Calculated properties

Compound; Symmetry; Functional; Calculated band gap [eV]
PbFeO(BO3); #62; r2SCAN+rVV10; 1.5